First-principles data

| compound | space group | case | method | remark | result | experiment |
|---|---|---|---|---|---|---|
| Mn$_{2}$Fe$_{4}$Al$_{3}$In$_{3}$ | No. 139 | - | DFT (LDA) | - | density of electronic states g(E) within roughly 0.4 eV on either side of the Fermi level 1.092 states/eV per atom; spin polarization near the Fermi level -62.79 %; highest spin moment of any atom 2.372 μ_B | - |
| NbWSi | Pnma | - | DFT-r2SCAN | - | density of electronic states g(E) within roughly 0.4 eV on either side of the Fermi level 0.576 states/eV per atom | - |
| B2 PdCu | Pm-3m | - | WC | - | density of electronic states g(E) within roughly 0.4 eV on either side of the Fermi level 1.187 states/eV per atom | - |
| La$_{3}$GeSeS | No. 5 | - | DFT-r2SCAN | - | density of electronic states g(E) within roughly 0.4 eV on either side of the Fermi level 0.350 states/eV per atom; maximum phonon frequency at Γ (simulation cell) 216.9 cm^-1; enthalpy of mixing ΔH$_{mix}$ from the Immm end members La$_{3}$GeSe$_{2}$ and La$_{3}$GeS$_{2}$ 4.379 meV per atom | - |
| CoIrNi$_{2}$Cu$_{8}$ | No. 139 | - | DFT (LDA) | - | density of electronic states g(E) within roughly 0.4 eV on either side of the Fermi level 0.827 states/eV per atom; highest spin moment of any atom 1.552 μ_B | - |
| LaZnGe | No. 187 | - | optB88-vdW | - | density of electronic states g(E) within roughly 0.4 eV on either side of the Fermi level 0.621 states/eV per atom; maximum phonon frequency at Γ (simulation cell) 236.7 cm^-1 | - |
| Nb$_{4}$S$_{3}$Se$_{5}$ | No. 156 | -2.4% uniaxial strain along [1-100] | r2SCAN+D3(BJ) | - | density of electronic states g(E) within roughly 0.4 eV on either side of the Fermi level 0.693 states/eV per atom; strain energy per atom 5.366 meV per atom; uniaxial stress σ (positive in tension) -3.445 GPa | - |
| LaNi$_{2}$PN | No. 63 | - | DFT-PBEsol | - | density of electronic states g(E) within roughly 0.4 eV on either side of the Fermi level 0.661 states/eV per atom; G$_{Hill}$ 92.34 GPa; Hill-averaged Young's modulus 234.9 GPa; maximum phonon frequency at Γ (simulation cell) 522.5 cm^-1; Hill-averaged Poisson ratio 0.272; longitudinal wave velocity of the polycrystalline aggregate 6.277 km s⁻¹ | - |
| NbWS$_{4}$ | No. 10 | - | DFT-r2SCAN | - | density of electronic states g(E) within roughly 0.4 eV on either side of the Fermi level 0.452 states/eV per atom | - |
| Ta$_{2}$ZnAl | No. 38 | - | DFT-HSE06 | - | density of electronic states g(E) within roughly 0.4 eV on either side of the Fermi level 0.350 states/eV per atom | - |
| La$_{6}$Sb$_{2}$BiAs$_{3}$ | No. 5 | - | r2SCAN+SOC | - | density of electronic states g(E) within roughly 0.4 eV on either side of the Fermi level 0.145 states/eV per atom | - |
| Sn$_{5}$GeC$_{4}$ | No. 44 | - | HISS | - | density of electronic states g(E) within roughly 0.4 eV on either side of the Fermi level 0.033 states/eV per atom | - |
| MoWC$_{2}$ | No. 2 | - | DFT-HSE06 | - | density of electronic states g(E) within roughly 0.4 eV on either side of the Fermi level 0.373 states/eV per atom; maximum phonon frequency at Γ (simulation cell) 678.6 cm^-1; enthalpy of mixing ΔH$_{mix}$ from the Cmcm end members WC and MoC -3.747 meV per atom | - |
| Sr4P3N | Cm | - | DFT-HSE06 | - | density of electronic states g(E) within roughly 0.4 eV on either side of the Fermi level 0.379 states/eV per atom | - |
| antiperovskite Mn4N | Pm-3m | - | MS-B86bl | - | density of electronic states g(E) within roughly 0.4 eV on either side of the Fermi level 0.953 states/eV per atom; spin polarization near the Fermi level -25.83 %; highest spin moment of any atom 3.818 μ_B | ordered moment = 3.9 μB (for Mn, corner site, neutron diffraction) |
| LaRu$_{2}$P$_{2}$ | No. 69 | - | DFT (LDA) | - | density of electronic states g(E) within roughly 0.4 eV on either side of the Fermi level 0.508 states/eV per atom | - |
| Ba$_{9}$TeSe$_{2}$ | No. 12 | - | DFT-PBEsol | - | density of electronic states g(E) within roughly 0.4 eV on either side of the Fermi level 1.310 states/eV per atom; G$_{Hill}$ 5.24 GPa; Hill-averaged Young's modulus 13.84 GPa; maximum phonon frequency at Γ (simulation cell) 122.8 cm^-1; enthalpy of mixing ΔH$_{mix}$ from the R$\bar{3}$m end members Ba$_{3}$Se and Ba$_{3}$Te 3.036 meV per atom; Hill-averaged Poisson ratio 0.321 | - |
| Li$_{3}$CoNi$_{5}$Ge$_{3}$ | No. 44 | - | HISS | - | density of electronic states g(E) within roughly 0.4 eV on either side of the Fermi level 0.325 states/eV per atom; enthalpy of mixing ΔH$_{mix}$ from the Fm$\bar{3}$m end members LiCo$_{2}$Ge and LiNi$_{2}$Ge 3.526 meV per atom | - |
| FeIr$_{3}$ | No. 194 | - | DFT-HSE06 | not the ground state | density of electronic states g(E) within roughly 0.4 eV on either side of the Fermi level 0.626 states/eV per atom; spin polarization near the Fermi level 13.56 %; maximum phonon frequency at Γ (simulation cell) 217.6 cm^-1; highest spin moment of any atom 3.570 μ_B | - |
| Ga | R-3m | - | DFT (LDA) | - | density of electronic states g(E) within roughly 0.4 eV on either side of the Fermi level 0.263 states/eV per atom | - |
| Pd$_{6}$TeSe$_{3}$ | No. 146 | - | TM | - | density of electronic states g(E) within roughly 0.4 eV on either side of the Fermi level 0.381 states/eV per atom; enthalpy of mixing ΔH$_{mix}$ from the R32 end members Pd$_{3}$Te$_{2}$ and Pd$_{3}$Se$_{2}$ 0.619 meV per atom | - |
| BaSr$_{5}$Mg$_{2}$Ag$_{4}$ | No. 139 | - | rMS-RPBEl | - | density of electronic states g(E) within roughly 0.4 eV on either side of the Fermi level 0.766 states/eV per atom | - |
| AgSbAsF$_{12}$ | No. 1 | - | DFT (LDA) | - | density of electronic states g(E) within roughly 0.4 eV on either side of the Fermi level 0.240 states/eV per atom | - |
| Ge$_{13}$C | No. 119 | +1% biaxial strain in the (001) plane | GFN1-xTB (tight binding) | - | density of electronic states g(E) within roughly 0.4 eV on either side of the Fermi level 0.098 states/eV per atom; strain energy per atom 1.632 meV per atom; average in-plane stress (tensile positive) 1.136 GPa | - |
| Zr$_{3}$Ti$_{6}$C$_{2}$N | No. 12 | - | DFT-r2SCAN | - | density of electronic states g(E) within roughly 0.4 eV on either side of the Fermi level 0.756 states/eV per atom; maximum phonon frequency at Γ (simulation cell) 638.3 cm^-1; enthalpy of mixing ΔH$_{mix}$ from the Cmmm end members ZrTi$_{2}$N and ZrTi$_{2}$C -2.251 meV per atom | - |
| In$_{3}$GaSb$_{2}$ | No. 164 | - | rSCAN | - | density of electronic states g(E) within roughly 0.4 eV on either side of the Fermi level 0.353 states/eV per atom; enthalpy of mixing ΔH$_{mix}$ from the P63/mmc end members In$_{2}$Sb and Ga$_{2}$Sb 11.46 meV per atom | - |
| Nb$_{5}$Mn | No. 123 | - | DFT-r2SCAN | - | density of electronic states g(E) within roughly 0.4 eV on either side of the Fermi level 0.947 states/eV per atom | - |
| Ba$_{2}$GaSi$_{5}$In$_{2}$ | No. 38 | - | DFT-PBEsol | - | density of electronic states g(E) within roughly 0.4 eV on either side of the Fermi level 0.330 states/eV per atom; enthalpy of mixing ΔH$_{mix}$ from the I4mm end members BaGa$_{3}$In and BaSi$_{3}$In 8.783 meV per atom | - |
| Sn$_{2}$PbGeSe$_{8}$ | No. 10 | +1.5% shear strain between [100] and [010] | SCAN+rVV10 | - | density of electronic states g(E) within roughly 0.4 eV on either side of the Fermi level 0.500 states/eV per atom | - |
| MgNi$_{3}$Sc$_{4}$ | No. 229 | - | DFT (LDA) | - | density of electronic states g(E) within roughly 0.4 eV on either side of the Fermi level 0.675 states/eV per atom; G$_{Hill}$ 52.60 GPa; Hill-averaged Young's modulus 135.4 GPa; maximum phonon frequency at Γ (simulation cell) 397.7 cm^-1; enthalpy of mixing ΔH$_{mix}$ from the Pm$\bar{3}$m end members MgSc and NiSc 98.25 meV per atom; Hill-averaged Poisson ratio 0.287 | - |
| Be3RuTi4 | Im-3m | - | DFT-PBEsol | - | density of electronic states g(E) within roughly 0.4 eV on either side of the Fermi level 0.510 states/eV per atom; G$_{Hill}$ 84.33 GPa; Hill-averaged Young's modulus 213.9 GPa; maximum phonon frequency at Γ (simulation cell) 499.8 cm^-1; enthalpy of mixing ΔH$_{mix}$ from the Pm$\bar{3}$m end members BeTi and RuTi 43.24 meV per atom; Hill-averaged Poisson ratio 0.268 | - |
| IrRh | No. 166 | - | DFT-PBEsol | - | density of electronic states g(E) within roughly 0.4 eV on either side of the Fermi level 1.151 states/eV per atom | - |